First-principles data

When a neutral Se-on-Ga antisite defect (Se_Ga) (site 3 of 3) in In5Ga3TeSe7 (Pm, #6) (32-atom cell) is calculated with r2SCAN+D3(BJ), the mean outward shift of the defect site's first shell of neighbours is 0.266 Å and the largest shift of a host atom is 1.105 Å.

When a neutral Mo vacancy defect (Vac_Mo) in Nb2MoRu (P4/mmm, #123) (32-atom cell) is calculated with r²SCAN, the mean outward shift of the defect site's first shell of neighbours is -0.043 Å and the largest shift of a host atom is 0.044 Å.

When a neutral Co vacancy defect (Vac_Co) in CoCu2Al4 (R-3m, #166) (28-atom cell) is calculated with PBEsol, the mean outward shift of the defect site's first shell of neighbours is -0.019 Å and the largest shift of a host atom is 0.053 Å.

We ran r²SCAN on a neutral S-on-Se antisite defect (S_Se) (site 1 of 2) in Cd4SSe2Te (R3m, #160) (32-atom cell) and found that its mean outward shift of the defect site's first shell of neighbours is -0.078 Å and its largest shift of a host atom is 0.089 Å.

When a neutral Sr-on-Ag antisite defect (Sr_Ag) (site 3 of 3) in SrAg6As2 (P4/mmm, #123) (36-atom cell) is calculated with r²SCAN, the mean outward shift of the defect site's first shell of neighbours is 0.168 Å and the largest shift of a host atom is 0.258 Å.

When a neutral Si vacancy (site 7 of 11) in Ge5Si11 (Cm) (32-atom cell) is calculated with r²SCAN, the mean outward shift of the defect site's first shell of neighbours is -0.116 Å and the largest shift of a host atom is 0.320 Å.

We ran r²SCAN on a neutral Mg vacancy defect (Vac_Mg) (11-fold site) in Mg4In2N (I4_1/amd, #141) (28-atom cell) and found that its mean outward shift of the defect site's first shell of neighbours is 0.159 Å and its largest shift of a host atom is 0.159 Å.

We ran r²SCAN on a neutral Ge vacancy defect (Va_Ge) in TiVGe (I4/mmm, #139) (30-atom cell) and found that its mean outward shift of the defect site's first shell of neighbours is 0.001 Å and its largest shift of a host atom is 0.038 Å.

When a neutral Ru vacancy defect (Vac_Ru) in CaRuFeSi2 (I-4m2, #119) (25-atom cell) is calculated with r²SCAN, the mean outward shift of the defect site's first shell of neighbours is -0.069 Å and the largest shift of a host atom is 0.147 Å.

We ran r²SCAN on a neutral Ti vacancy (site 2 of 4) in Ti9NbZn2 (P4/mmm) (24-atom cell) and found that its mean outward shift of the defect site's first shell of neighbours is -0.011 Å and its largest shift of a host atom is 0.082 Å.

We ran r²SCAN on a neutral Al vacancy defect (Vac_Al) (14-fold site) in CaNi4Al8 (C2/m, #12) (26-atom cell) and found that its mean outward shift of the defect site's first shell of neighbours is 0.007 Å and its largest shift of a host atom is 0.263 Å.

We ran r²SCAN on a neutral Ag vacancy in Sr2Au3Ag (Cm) (24-atom cell) and found that its mean outward shift of the defect site's first shell of neighbours is -0.033 Å and its largest shift of a host atom is 0.202 Å.

When a neutral S vacancy defect (Vac_S) (site 2 of 5) in Cd5ZnS5Te (P3m1, #156) (36-atom cell) is calculated with r²SCAN, the mean outward shift of the defect site's first shell of neighbours is 0.100 Å and the largest shift of a host atom is 0.805 Å.

When a neutral Ta vacancy (site 1 of 2) in Ta2W2SSe7 (P3m1) (48-atom cell) is calculated with r2SCAN+D3(BJ), the mean outward shift of the defect site's first shell of neighbours is 0.028 Å and the largest shift of a host atom is 0.100 Å.

We ran r²SCAN on a neutral Cd vacancy in CdHg2S3 (I-4m2) (30-atom cell) and found that its mean outward shift of the defect site's first shell of neighbours is -0.145 Å and its largest shift of a host atom is 0.146 Å.

We ran r²SCAN on a neutral Zr vacancy defect (Vac_Zr) (site 1 of 3) in Zr5Ru (P4/mmm, #123) (24-atom cell) and found that its mean outward shift of the defect site's first shell of neighbours is -0.023 Å and its largest shift of a host atom is 0.062 Å.

When a neutral O vacancy (site 2 of 6) in Sc3ZrO6 (P21/m) (40-atom cell) is calculated with r²SCAN, the mean outward shift of the defect site's first shell of neighbours is 0.002 Å and the largest shift of a host atom is 0.031 Å.

We ran r²SCAN on a neutral P vacancy defect (Vac_P) (site 1 of 2) in SnIn2GeP4 (Fmm2, #42) (32-atom cell) and found that its mean outward shift of the defect site's first shell of neighbours is -0.236 Å and its largest shift of a host atom is 0.537 Å.

We ran r²SCAN on a neutral Cr-on-Li antisite defect (Cr_Li) (site 2 of 2) in Li5CrCl8 (Cmmm, #65) (28-atom cell) and found that its mean outward shift of the defect site's first shell of neighbours is -0.043 Å and its largest shift of a host atom is 0.187 Å.

When a neutral Li vacancy in Li2FeBr4 (Cmmm) (28-atom cell) is calculated with r²SCAN, the mean outward shift of the defect site's first shell of neighbours is 0.038 Å and the largest shift of a host atom is 0.109 Å.

When a neutral Cu vacancy (next to 11 Cu and 1 Sb) in Cu8Sb (I4/mmm) (27-atom cell) is calculated with r²SCAN, the mean outward shift of the defect site's first shell of neighbours is -0.025 Å and the largest shift of a host atom is 0.232 Å.

When a neutral Nb vacancy defect (Vac_Nb) in TaNb4Cu4Si4 (I4/m, #87) (26-atom cell) is calculated with r²SCAN, the mean outward shift of the defect site's first shell of neighbours is -0.028 Å and the largest shift of a host atom is 0.143 Å.

When a neutral Cu-on-Ge antisite in Rh2CuGe (Fm-3m) (32-atom cell) is calculated with r²SCAN, the mean outward shift of the defect site's first shell of neighbours is 0.053 Å and the largest shift of a host atom is 0.072 Å.

We ran r²SCAN on a neutral O vacancy defect (Vac_O) in Lu5Si3O (Fmmm, #69) (36-atom cell) and found that its mean outward shift of the defect site's first shell of neighbours is -0.020 Å and its largest shift of a host atom is 0.042 Å.